Relaxed structures from a DFT study of P substituting for Al at the coincidence interface of Al3Sc(111) with Ti-terminated TiN(111)

They can include metastable forms and reference structures, such as a clean host or a free molecule. Learned potentials proposed many of the starting structures, and made any amorphous part.

A periodic cell (Al53N36PSc18Ti48), relaxed in r2SCAN with the first 36 atoms held:
156
Lattice="8.6688 5.0049 0 -8.6688 5.0049 0 0 0 23.9776" pbc="T T T"
N -1.446 0.846 19.349
N 1.444 0.838 19.344
N -2.883 3.336 19.349
N -0.008 3.336 19.349
N 2.896 3.336 19.349
N 5.771 3.336 19.349
N -1.446 5.843 19.344
N 4.334 5.843 19.344
N -4.335 5.851 19.349
N 1.444 5.851 19.349
N 0.007 8.341 19.349
N 2.882 8.341 19.349
Ti 0.006 0.008 20.512
Ti 1.444 2.498 20.512
Ti -5.787 5.013 20.512
Ti -2.884 5.012 20.512
Ti -0.008 5.012 20.512
Ti 2.896 5.012 20.512
Ti 5.772 5.012 20.512
Ti -1.446 7.503 20.512
Ti 4.334 7.503 20.512
Ti -1.446 2.506 20.576
Ti 4.334 2.506 20.576
Ti 1.444 7.511 20.576
Al 0.046 1.645 22.808
Al 2.842 1.645 22.808
Al -7.225 4.228 22.808
Al -1.446 4.228 22.808
Al 4.334 4.228 22.808
Al -2.844 6.65 22.808
Al -0.047 6.65 22.808
Al 5.732 6.65 22.808
Al 2.936 6.65 22.808
Sc -4.335 4.174 23
Sc 1.444 4.174 23
Sc 7.223 4.174 23
Al 0.014 0.016 1.297
Sc -1.447 2.507 1.286
Al 1.441 2.483 1.295
Sc 4.331 2.508 1.288
Al -5.799 5.021 1.298
Al -2.876 5.023 1.299
Al -0.023 5.022 1.297
Al 2.906 5.023 1.295
Al 5.759 5.02 1.299
Al -1.449 7.491 1.299
Sc 1.443 7.513 1.286
Al 4.331 7.49 1.296
Sc 1.437 0.839 3.65
Sc 4.33 5.849 3.65
Al -1.454 0.842 3.668
Al -5.787 3.348 3.669
Al -2.894 3.346 3.674
Al -0.014 3.342 3.671
Al 2.889 3.342 3.673
Al 5.763 3.342 3.679
Sc -1.456 5.849 3.654
Al -4.343 5.858 3.678
Al 1.437 5.856 3.67
Al -0.006 8.348 3.674
Al -2.898 1.68 6.038
Al -0.018 1.676 6.028
Al 2.892 1.687 6.031
Al -7.233 4.181 6.038
Al -1.463 4.183 6.031
Sc 1.425 4.189 6.029
Al 4.325 4.167 6.032
Al -0.016 6.691 6.03
Al 2.879 6.693 6.028
Sc -4.345 4.185 6.052
Sc 7.212 4.181 6.053
Al -2.918 6.695 6.054
Al 1.393 2.513 8.307
Al 2.862 5.053 8.307
Al -4.341 2.54 8.419
Sc -1.446 2.517 8.42
Al -5.773 5.012 8.407
Al -2.926 5.014 8.403
Al -0.007 5.014 8.389
Al 5.78 5.004 8.406
Al 8.641 5.001 8.417
Al -1.467 7.545 8.405
Sc 1.436 7.511 8.42
Sc 4.257 2.552 8.545
Sc 1.512 0.963 10.661
Sc 4.261 5.725 10.662
Sc -1.456 5.851 10.675
Al -2.954 3.323 10.876
Al -5.749 3.354 10.873
Al 0.001 3.409 10.868
Al -4.302 5.716 10.883
Al 1.387 5.811 10.867
Al 7.228 5.812 10.872
Al -2.762 8.383 10.884
Al -0.015 8.412 10.875
P 2.755 3.42 11.123
Ti -1.433 2.513 13.109
Ti 4.314 2.518 13.064
Ti 1.445 7.498 13.109
Ti 0.003 0.012 13.162
Ti 1.459 2.53 13.162
Ti -5.778 4.995 13.168
Ti -2.894 5.003 13.171
Ti -0.003 5.011 13.182
Ti 2.876 4.987 13.162
Ti 5.793 5.015 13.168
Ti -1.442 7.519 13.17
Ti 4.329 7.505 13.162
N -2.881 1.678 14.329
N -0.004 1.677 14.332
N 2.898 1.677 14.325
N -4.334 4.17 14.33
N -1.446 4.165 14.335
N 1.444 4.175 14.348
N 4.335 4.165 14.325
N 7.228 4.177 14.331
N -2.898 6.682 14.316
N 0.008 6.683 14.336
N 2.884 6.678 14.332
N 1.444 9.169 14.328
Ti 1.447 0.836 15.557
Ti -5.777 3.344 15.562
Ti -2.893 3.339 15.563
Ti 0 3.339 15.567
Ti 2.891 3.338 15.568
Ti 5.782 3.337 15.557
Ti -4.331 5.842 15.556
Ti -1.444 5.842 15.561
Ti 1.447 5.843 15.566
Ti 4.336 5.841 15.557
Ti 7.222 5.839 15.562
Ti -0.001 8.348 15.564
N 0.001 0.005 16.838
N -4.336 2.504 16.838
N -1.445 2.506 16.841
N 1.446 2.506 16.84
N 4.335 2.506 16.837
N -5.778 5.009 16.837
N -2.892 5.009 16.838
N 0 5.008 16.841
N 2.89 5.007 16.84
N 5.78 5.008 16.837
N -1.446 7.513 16.838
N 1.445 7.511 16.841
Ti -2.892 1.671 18.117
Ti 0.002 1.672 18.116
Ti 2.887 1.67 18.116
Ti -7.225 4.176 18.117
Ti -4.336 4.175 18.12
Ti -1.447 4.178 18.118
Ti 1.444 4.175 18.121
Ti 4.335 4.177 18.116
Ti 7.223 4.175 18.12
Ti -2.889 6.677 18.114
Ti -0.004 6.677 18.118
Ti 2.891 6.676 18.116

A periodic cell (Al53N36PSc18Ti48), relaxed in r2SCAN with the first 36 atoms held:
156
Lattice="8.6688 5.0049 0 -8.6688 5.0049 0 0 0 23.9776" pbc="T T T"
N -1.446 0.846 19.349
N 1.444 0.838 19.344
N -2.883 3.336 19.349
N -0.008 3.336 19.349
N 2.896 3.336 19.349
N 5.771 3.336 19.349
N -1.446 5.843 19.344
N 4.334 5.843 19.344
N -4.335 5.851 19.349
N 1.444 5.851 19.349
N 0.007 8.341 19.349
N 2.882 8.341 19.349
Ti 0.006 0.008 20.512
Ti 1.444 2.498 20.512
Ti -5.787 5.013 20.512
Ti -2.884 5.012 20.512
Ti -0.008 5.012 20.512
Ti 2.896 5.012 20.512
Ti 5.772 5.012 20.512
Ti -1.446 7.503 20.512
Ti 4.334 7.503 20.512
Ti -1.446 2.506 20.576
Ti 4.334 2.506 20.576
Ti 1.444 7.511 20.576
Al 0.046 1.645 22.808
Al 2.842 1.645 22.808
Al -7.225 4.228 22.808
Al -1.446 4.228 22.808
Al 4.334 4.228 22.808
Al -2.844 6.65 22.808
Al -0.047 6.65 22.808
Al 5.732 6.65 22.808
Al 2.936 6.65 22.808
Sc -4.335 4.174 23
Sc 1.444 4.174 23
Sc 7.223 4.174 23
Al 0.007 0.026 1.297
Sc -1.457 2.515 1.286
Al 1.432 2.494 1.303
Sc 4.321 2.514 1.286
Al -5.81 5.028 1.298
Al -2.885 5.028 1.295
Al -0.027 5.025 1.3
Al 2.892 5.026 1.304
Al 5.748 5.026 1.298
Al -1.458 7.497 1.294
Sc 1.432 7.518 1.286
Al 4.319 7.493 1.297
Sc -1.474 5.861 3.648
Al -1.463 0.867 3.675
Sc 1.423 0.851 3.657
Al -2.913 3.351 3.664
Al -0.02 3.359 3.682
Al 2.857 3.36 3.69
Al 5.745 3.356 3.673
Al -4.364 5.867 3.673
Al 1.42 5.854 3.682
Sc 4.312 5.857 3.657
Al 2.857 8.35 3.675
Al -0.02 8.363 3.663
Al -2.908 1.699 6.041
Al -0.024 1.698 6.039
Al 2.861 1.695 6.029
Sc -4.37 4.186 6.04
Al -1.509 4.201 5.993
Al 4.302 4.192 6.03
Sc 7.198 4.203 6.041
Al -2.931 6.703 6.027
Al -0.053 6.721 5.992
Al 2.856 6.688 6.038
Al 1.414 9.185 6.043
Sc 1.367 4.221 6.148
P -0.058 5.043 8.275
Al -4.353 2.535 8.4
Al 1.457 2.502 8.428
Sc 4.306 2.523 8.413
Sc -1.398 2.631 8.412
Al -5.811 4.981 8.399
Al -3.008 5.025 8.372
Al 2.902 5.002 8.429
Al 8.638 5.013 8.4
Al 5.789 5.052 8.399
Sc 1.358 7.41 8.412
Al -1.516 7.61 8.373
Sc -1.357 5.795 10.522
Sc 1.446 0.843 10.685
Sc 4.333 5.843 10.685
Al 0.078 3.34 10.917
Al -5.736 3.375 10.861
Al -2.914 3.384 10.864
Al 2.852 3.363 10.887
Al -4.308 5.796 10.872
Al 1.485 5.777 10.916
Al 7.217 5.789 10.859
Al -2.835 8.347 10.874
Al -0.049 8.347 10.864
Ti -1.443 2.493 13.111
Ti 4.336 2.506 13.113
Ti 0.012 5.002 13.149
Ti 1.458 7.516 13.111
Ti -4.324 2.512 13.158
Ti 1.452 2.509 13.182
Ti -5.763 5.006 13.166
Ti -2.885 5.004 13.157
Ti 2.892 5.003 13.183
Ti 5.79 4.997 13.166
Ti -1.437 7.511 13.157
Ti 0.001 10.003 13.158
N -2.88 1.67 14.33
N -0.004 1.67 14.333
N -7.217 4.167 14.33
N -4.325 4.173 14.33
N -1.44 4.163 14.322
N 1.446 4.174 14.337
N 4.342 4.163 14.336
N -5.766 6.677 14.337
N -2.89 6.678 14.322
N 0.013 6.679 14.322
N 2.89 6.681 14.333
N -1.438 9.173 14.33
Ti -1.44 0.831 15.562
Ti -5.771 3.34 15.562
Ti -2.888 3.338 15.56
Ti 0.004 3.341 15.561
Ti 2.892 3.338 15.569
Ti -7.22 5.838 15.56
Ti -4.326 5.839 15.56
Ti -1.439 5.839 15.551
Ti 1.446 5.838 15.561
Ti 4.339 5.841 15.56
Ti -2.882 8.34 15.561
Ti 0.002 8.344 15.561
N 0.002 0.001 16.84
N -4.331 2.506 16.84
N -1.443 2.503 16.839
N 1.446 2.505 16.841
N 4.337 2.505 16.841
N -5.776 5.007 16.84
N -2.886 5.007 16.838
N 0.001 5.008 16.838
N 2.891 5.008 16.841
N 5.782 5.006 16.84
N -1.442 7.508 16.837
N 1.448 7.511 16.839
Ti -2.891 1.671 18.117
Ti 0.002 1.67 18.116
Ti 2.888 1.67 18.118
Ti -7.224 4.176 18.117
Ti -4.334 4.174 18.12
Ti -1.445 4.177 18.116
Ti 1.444 4.175 18.121
Ti 4.335 4.176 18.118
Ti 7.225 4.174 18.12
Ti -2.887 6.676 18.116
Ti -0.002 6.675 18.116
Ti 2.892 6.676 18.116

A slab (Al53N36PSc18Ti48, net moment 6.2 μB), relaxed in r2SCAN with the first 36 atoms held:
156
Lattice="8.6688 5.0049 0 -8.6688 5.0049 0 0 0 34.71" pbc="T T F"
N -1.446 0.846 12.681
N 1.444 0.838 12.676
N -2.883 3.336 12.681
N -0.008 3.336 12.681
N 2.896 3.336 12.681
N 5.771 3.336 12.681
N -1.446 5.843 12.676
N 4.333 5.843 12.676
N -4.336 5.851 12.681
N 1.444 5.851 12.681
N 0.006 8.341 12.681
N 2.881 8.341 12.681
Ti 0.006 0.007 13.844
Ti 1.444 2.498 13.844
Ti -5.787 5.012 13.844
Ti -2.884 5.012 13.844
Ti -0.008 5.012 13.844
Ti 2.895 5.012 13.844
Ti 5.772 5.012 13.844
Ti -1.446 7.503 13.844
Ti 4.333 7.503 13.844
Ti -1.446 2.506 13.908
Ti 4.334 2.506 13.908
Ti 1.444 7.511 13.908
Al 0.046 1.645 16.14
Al 2.842 1.645 16.14
Al -7.225 4.228 16.14
Al -1.446 4.228 16.14
Al 4.334 4.228 16.14
Al -2.844 6.65 16.14
Al -0.048 6.65 16.14
Al 5.732 6.65 16.14
Al 2.935 6.65 16.14
Sc -4.336 4.174 16.332
Sc 1.444 4.174 16.332
Sc 7.223 4.174 16.332
P 2.889 3.339 4.698
Ti -0.002 0.009 6.502
Ti -1.44 2.5 6.504
Ti 1.451 2.509 6.477
Ti 4.328 2.508 6.48
Ti -5.779 5.004 6.495
Ti -2.888 5.013 6.502
Ti -0.002 5.008 6.494
Ti 2.889 5 6.477
Ti 5.781 5.008 6.495
Ti -1.449 7.505 6.503
Ti 1.451 7.508 6.504
Ti 4.327 7.507 6.502
N -2.892 1.669 7.662
N -0.017 1.662 7.668
N 2.889 1.669 7.655
N -7.224 4.177 7.662
N -4.336 4.177 7.662
N -1.442 4.173 7.662
N 1.442 4.175 7.655
N 4.335 4.175 7.655
N 7.22 4.173 7.662
N -2.874 6.667 7.668
N 0.001 6.674 7.662
N 2.889 6.695 7.668
Ti 1.439 0.84 8.893
Ti -5.78 3.343 8.892
Ti -2.891 3.34 8.893
Ti -0.001 3.334 8.896
Ti 2.888 3.34 8.879
Ti -4.33 5.844 8.897
Ti -1.443 5.84 8.89
Ti 1.448 5.845 8.896
Ti 4.329 5.845 8.893
Ti 7.22 5.84 8.892
Ti -2.89 8.339 8.896
Ti -0.001 8.345 8.893
N -0.002 0.003 10.173
N -4.335 2.507 10.173
N -1.446 2.506 10.175
N 1.444 2.507 10.172
N 4.333 2.506 10.174
N -5.779 5.012 10.172
N -2.891 5.007 10.173
N 0.004 5.005 10.172
N 2.888 5.008 10.172
N 5.775 5.006 10.172
N -1.445 7.511 10.173
N 1.444 7.511 10.175
Ti 2.887 1.673 11.449
Ti 1.445 4.174 11.449
Ti 4.332 4.176 11.449
Ti -2.892 1.67 11.45
Ti -0.001 1.671 11.453
Ti -7.224 4.177 11.45
Ti -4.336 4.176 11.451
Ti -1.445 4.176 11.45
Ti 7.221 4.175 11.451
Ti -2.889 6.676 11.452
Ti -0.002 6.675 11.45
Ti 2.89 6.678 11.452
Al 0.019 0.016 18.607
Sc -1.443 2.506 18.59
Al 1.445 2.484 18.609
Sc 4.335 2.506 18.596
Al -5.796 5.02 18.61
Al -2.872 5.02 18.609
Al -0.017 5.019 18.612
Al 2.907 5.019 18.609
Al 5.762 5.019 18.611
Al -1.445 7.488 18.608
Sc 1.445 7.51 18.589
Al 4.334 7.487 18.607
Al -1.446 0.844 20.98
Sc 1.445 0.841 20.964
Al -5.783 3.342 20.98
Al -2.891 3.341 20.978
Al -0.004 3.34 20.985
Al 2.892 3.341 20.99
Al 5.771 3.341 20.99
Sc -1.45 5.847 20.966
Sc 4.333 5.842 20.965
Al -4.337 5.853 20.988
Al 1.446 5.85 20.984
Al 0 8.349 20.978
Al -2.894 1.673 23.337
Al -7.225 4.182 23.338
Al -1.453 4.173 23.331
Al -0.001 6.69 23.332
Al 0.011 1.673 23.352
Al 2.894 1.683 23.356
Sc -4.338 4.176 23.351
Sc 1.436 4.184 23.358
Al 4.331 4.171 23.357
Sc 7.225 4.184 23.352
Al -2.896 6.684 23.364
Al 2.898 6.674 23.353
Sc -1.458 2.505 25.658
Al -5.77 5.02 25.742
Al -2.909 4.987 25.729
Al -0.007 5.016 25.718
Al 5.777 5.003 25.741
Al -1.432 7.549 25.73
Sc 1.444 7.53 25.661
Al -4.337 2.548 25.767
Al 1.428 2.548 25.753
Sc 4.322 2.519 25.767
Al 2.851 5.007 25.757
Al 8.64 5 25.766
Sc -1.43 5.843 28.021
Sc 1.49 0.879 28.057
Al -0.039 3.366 28.144
Al -4.275 5.67 28.099
Sc 4.328 5.796 28.057
Al 1.411 5.874 28.147
Al -2.703 8.392 28.101
Al -1.408 0.841 28.224
Al -2.89 3.311 28.203
Al 2.914 8.323 28.225
Al 0.031 8.37 28.199

A slab (Al53N36PSc18Ti48, net moment 7.5 μB), relaxed in r2SCAN with the first 36 atoms held:
156
Lattice="8.6688 5.0049 0 -8.6688 5.0049 0 0 0 34.71" pbc="T T F"
N -1.446 0.846 12.681
N 1.444 0.838 12.676
N -2.883 3.336 12.681
N -0.008 3.336 12.681
N 2.896 3.336 12.681
N 5.771 3.336 12.681
N -1.446 5.843 12.676
N 4.333 5.843 12.676
N -4.336 5.851 12.681
N 1.444 5.851 12.681
N 0.006 8.341 12.681
N 2.881 8.341 12.681
Ti 0.006 0.007 13.844
Ti 1.444 2.498 13.844
Ti -5.787 5.012 13.844
Ti -2.884 5.012 13.844
Ti -0.008 5.012 13.844
Ti 2.895 5.012 13.844
Ti 5.772 5.012 13.844
Ti -1.446 7.503 13.844
Ti 4.333 7.503 13.844
Ti -1.446 2.506 13.908
Ti 4.334 2.506 13.908
Ti 1.444 7.511 13.908
Al 0.046 1.645 16.14
Al 2.842 1.645 16.14
Al -7.225 4.228 16.14
Al -1.446 4.228 16.14
Al 4.334 4.228 16.14
Al -2.844 6.65 16.14
Al -0.048 6.65 16.14
Al 5.732 6.65 16.14
Al 2.935 6.65 16.14
Sc -4.336 4.174 16.332
Sc 1.444 4.174 16.332
Sc 7.223 4.174 16.332
Ti 0 0.002 6.499
Ti -4.335 2.505 6.499
Ti -1.445 2.505 6.501
Ti 1.445 2.505 6.499
Ti 4.334 2.505 6.501
Ti -5.78 5.007 6.499
Ti -2.89 5.007 6.499
Ti 0 5.007 6.499
Ti 2.889 5.007 6.499
Ti 5.779 5.007 6.499
Ti -1.445 7.51 6.499
Ti 1.445 7.51 6.501
N -2.89 1.672 7.662
N -0.001 1.671 7.663
N 2.889 1.672 7.663
N -7.225 4.174 7.662
N -4.335 4.174 7.662
N -1.446 4.174 7.662
N 1.444 4.174 7.662
N 4.334 4.174 7.662
N 7.223 4.174 7.662
N -2.89 6.676 7.663
N -0.001 6.677 7.663
N 2.889 6.676 7.663
Ti -1.446 0.837 8.893
Ti 1.444 0.837 8.891
Ti -5.78 3.34 8.893
Ti -2.891 3.34 8.893
Ti 0 3.34 8.893
Ti 2.888 3.34 8.893
Ti 5.779 3.34 8.893
Ti -4.335 5.842 8.893
Ti -1.446 5.842 8.891
Ti 1.444 5.842 8.893
Ti 4.334 5.842 8.891
Ti -0.001 8.345 8.893
N -0.002 0.003 10.173
N -4.335 2.507 10.173
N -1.446 2.506 10.175
N 1.444 2.507 10.173
N 4.334 2.506 10.175
N -5.779 5.008 10.173
N -2.891 5.008 10.173
N 0 5.008 10.173
N 2.888 5.008 10.173
N 5.779 5.008 10.173
N -1.446 7.512 10.173
N 1.444 7.511 10.175
Ti -2.892 1.671 11.452
Ti 0 1.671 11.452
Ti 2.887 1.671 11.451
Ti -7.225 4.176 11.451
Ti -4.336 4.174 11.453
Ti -1.446 4.176 11.452
Ti 1.444 4.175 11.453
Ti 4.333 4.176 11.452
Ti 7.223 4.175 11.453
Ti -2.889 6.676 11.451
Ti -0.002 6.676 11.452
Ti 2.89 6.676 11.451
Al 0.016 0.017 18.608
Sc -1.446 2.507 18.591
Al 1.444 2.485 18.608
Sc 4.333 2.507 18.595
Al -5.797 5.021 18.611
Al -2.873 5.022 18.61
Al -0.018 5.02 18.612
Al 2.906 5.021 18.609
Al 5.762 5.02 18.611
Al -1.447 7.489 18.609
Sc 1.444 7.512 18.591
Al 4.333 7.489 18.607
Al -1.448 0.846 20.981
Sc 1.444 0.843 20.962
Al -5.786 3.344 20.982
Al -2.892 3.343 20.982
Al -0.008 3.342 20.981
Al 2.892 3.341 20.985
Al 5.77 3.341 20.991
Sc -1.45 5.849 20.971
Sc 4.333 5.846 20.962
Al -4.338 5.855 20.991
Al 1.442 5.854 20.981
Al -0.002 8.351 20.982
Al -2.897 1.672 23.347
Al -0.007 1.676 23.334
Al -7.225 4.189 23.348
Al -1.455 4.182 23.347
Sc 1.436 4.185 23.348
Al -0.005 6.69 23.345
Al 2.886 6.689 23.334
Al 2.898 1.684 23.355
Sc -4.336 4.179 23.355
Al 4.332 4.169 23.356
Sc 7.224 4.183 23.355
Al -2.907 6.692 23.375
Sc -1.449 2.513 25.675
Al 1.409 2.554 25.68
Al -5.755 5.001 25.747
Al -0.007 5.021 25.723
Al 2.836 5.028 25.686
Al 5.805 5.004 25.747
Sc 1.445 7.523 25.675
Al -4.338 2.538 25.768
Sc 4.298 2.536 25.793
Al -2.924 4.993 25.755
Al 8.651 5.008 25.766
Al -1.439 7.561 25.754
Sc 1.53 0.973 28.02
P 2.724 3.442 27.961
Sc 4.272 5.721 28.023
Sc -1.451 5.859 28.039
Al -1.419 0.854 28.232
Al -2.937 3.298 28.207
Al 0 3.416 28.156
Al -4.263 5.725 28.201
Al 1.39 5.824 28.161
Al 2.901 8.332 28.238
Al -2.738 8.36 28.206
Al 0.024 8.42 28.205

A slab (Al53N36PSc18Ti48, net moment 7.5 μB), relaxed in r2SCAN with the first 36 atoms held:
156
Lattice="8.6688 5.0049 0 -8.6688 5.0049 0 0 0 34.71" pbc="T T F"
N -1.446 0.846 12.681
N 1.444 0.838 12.676
N -2.883 3.336 12.681
N -0.008 3.336 12.681
N 2.896 3.336 12.681
N 5.771 3.336 12.681
N -1.446 5.843 12.676
N 4.333 5.843 12.676
N -4.336 5.851 12.681
N 1.444 5.851 12.681
N 0.006 8.341 12.681
N 2.881 8.341 12.681
Ti 0.006 0.007 13.844
Ti 1.444 2.498 13.844
Ti -5.787 5.012 13.844
Ti -2.884 5.012 13.844
Ti -0.008 5.012 13.844
Ti 2.895 5.012 13.844
Ti 5.772 5.012 13.844
Ti -1.446 7.503 13.844
Ti 4.333 7.503 13.844
Ti -1.446 2.506 13.908
Ti 4.334 2.506 13.908
Ti 1.444 7.511 13.908
Al 0.046 1.645 16.14
Al 2.842 1.645 16.14
Al -7.225 4.228 16.14
Al -1.446 4.228 16.14
Al 4.334 4.228 16.14
Al -2.844 6.65 16.14
Al -0.048 6.65 16.14
Al 5.732 6.65 16.14
Al 2.935 6.65 16.14
Sc -4.336 4.174 16.332
Sc 1.444 4.174 16.332
Sc 7.223 4.174 16.332
Ti 0 0.002 6.499
Ti -4.335 2.505 6.499
Ti -1.445 2.505 6.501
Ti 1.445 2.505 6.499
Ti 4.334 2.505 6.501
Ti -5.78 5.007 6.499
Ti -2.89 5.007 6.499
Ti 0 5.007 6.499
Ti 2.889 5.007 6.499
Ti 5.779 5.007 6.499
Ti -1.445 7.51 6.499
Ti 1.445 7.51 6.501
N -2.89 1.672 7.662
N -0.001 1.672 7.663
N 2.889 1.672 7.663
N -7.225 4.174 7.662
N -4.335 4.174 7.662
N -1.446 4.174 7.662
N 1.444 4.174 7.662
N 4.334 4.174 7.662
N 7.223 4.174 7.662
N -2.89 6.676 7.663
N -0.001 6.677 7.663
N 2.889 6.676 7.663
Ti -1.446 0.837 8.893
Ti 1.444 0.837 8.891
Ti -5.78 3.34 8.893
Ti -2.891 3.34 8.894
Ti 0 3.34 8.893
Ti 2.888 3.34 8.893
Ti 5.779 3.34 8.893
Ti -4.335 5.842 8.893
Ti -1.446 5.842 8.891
Ti 1.444 5.842 8.893
Ti 4.334 5.842 8.891
Ti -0.001 8.345 8.893
N -0.002 0.003 10.173
N -4.335 2.507 10.173
N -1.446 2.506 10.175
N 1.444 2.507 10.173
N 4.334 2.506 10.175
N -5.779 5.008 10.173
N -2.891 5.008 10.173
N 0 5.008 10.173
N 2.888 5.008 10.173
N 5.779 5.008 10.173
N -1.446 7.512 10.173
N 1.444 7.511 10.175
Ti -2.892 1.671 11.452
Ti 0 1.671 11.451
Ti 2.887 1.671 11.452
Ti -7.225 4.176 11.452
Ti -4.336 4.175 11.453
Ti -1.446 4.176 11.451
Ti 1.444 4.175 11.453
Ti 4.333 4.176 11.452
Ti 7.223 4.175 11.453
Ti -2.89 6.676 11.452
Ti -0.002 6.676 11.452
Ti 2.89 6.676 11.451
Al 0.018 0.02 18.605
Sc -1.446 2.506 18.59
Al 1.442 2.489 18.613
Sc 4.331 2.508 18.592
Al -5.798 5.022 18.61
Al -2.873 5.021 18.605
Al -0.017 5.019 18.612
Al 2.902 5.02 18.614
Al 5.759 5.019 18.61
Al -1.446 7.49 18.605
Sc 1.445 7.512 18.589
Al 4.331 7.486 18.605
Sc 1.443 0.841 20.967
Al -1.444 0.856 20.986
Al -2.891 3.339 20.976
Al 0.002 3.345 20.989
Al 2.877 3.349 21.005
Al 5.765 3.343 20.982
Sc -1.451 5.848 20.957
Al 1.443 5.841 20.988
Sc 4.333 5.846 20.967
Al -4.342 5.856 20.981
Al 0.003 8.349 20.975
Al 2.876 8.338 20.986
Al 2.884 1.676 23.349
Sc -4.344 4.171 23.339
Al -1.478 4.179 23.295
Sc 7.225 4.19 23.34
Al -2.898 6.685 23.332
Al -0.018 6.707 23.293
Al -2.883 1.681 23.358
Al 0.005 1.681 23.354
Al 4.33 4.184 23.352
Al 2.888 6.673 23.355
Al 1.443 9.175 23.361
Sc 1.401 4.203 23.456
Sc -1.356 2.638 25.69
Al -2.995 4.993 25.696
P 0.1 4.956 25.695
Sc 1.375 7.375 25.688
Sc -4.315 7.504 25.682
Al -1.478 7.617 25.693
Al -4.329 2.519 25.754
Al 1.506 2.491 25.794
Al -5.774 4.949 25.751
Al 2.94 4.97 25.798
Al 5.837 5.041 25.753
Al -0.002 10.008 25.755
Sc -1.311 5.775 27.784
Sc -7.18 5.814 28.058
Sc 4.39 5.833 28.059
Al -1.396 0.816 28.212
Al -5.727 3.322 28.216
Al -2.861 3.354 28.163
Al -4.27 5.778 28.177
Al -2.795 8.335 28.186
Al 0.01 8.324 28.161
Al 0.108 3.294 28.31
Al 2.947 3.316 28.261
Al 1.545 5.786 28.305
